{"compound": "C₄KN₄Na₃", "space_group": "#42", "method": "RPA@r2SCAN", "remark": "doubtful: the cell and its end members may not have kept one structure", "formation energy referenced to the Pmmn phases of NaCN and KCN [meV atom⁻¹]": 10.77}